Computed values

An In atom (with a share of the trapped electrons; neighbours O at 2.10, 2.12, 2.32 and 2.40 Å; nearest metal In at 2.77 Å; 2.47 Å from the defect) at interstitial H (charge -1; as a hydroxyl; nearest metals In at 2.5 Å, In at 2.7 Å, Ga at 2.8 Å, In at 2.8 Å and In at 2.9 Å) in amorphous InGaZnO_x (In/Ga/Zn molar ratio 2/2/1) was studied in r2SCAN (remark: a learned potential made the glass; metals trap two of the electrons, and in HSE06 such forms are almost never as stable as charge +1), where its change in s-orbital occupation in the atomic sphere relative to the same atom in the defect-free structure equals 0.12.